{"formula": "TaWS4", "sg": "P-6m2", "case": "+1% biaxial (0001) strain at constant perpendicular cell length", "xc": "PBE", "computed band gap [eV]": 0.00}
{"formula": "L12 AuCu3", "sg": "Pm-3m", "case": "16 GPa", "xc": "r2SCAN", "computed band gap [eV]": 0.00, "experimental value": "AuCu3 (Pm-3m) at ambient pressure: band gap 0 eV (a metal, no gap)"}
{"formula": "ordered Ge0.5Si2.5N4", "sg": "I-4", "xc": "HSE06@PBE", "computed band gap [eV]": 5.17}
{"formula": "Ru4Ir", "sg": "P-3m1", "case": "-1.5% strain along the [0001] axis, no transverse cell relaxation", "xc": "LDA", "computed band gap [eV]": 0.00}